compound, space group, theory, result
tetragonal CoAgAl2, #123, GGA-PBEsol, elastic constant C12 84.53 GPa; elastic constant C13 116.0 GPa; elastic constant C33 151.2 GPa; elastic constant C44 76.38 GPa; largest spin moment on one atom 0.524 μB; Drude plasma energy (mean over directions) 5.883 eV
MgZnTe2, P3m1, MACE-MPA-0+D3(BJ) (machine-learned potential), lowest optical phonon at the zone centre (negative if imaginary) 36.82 cm⁻¹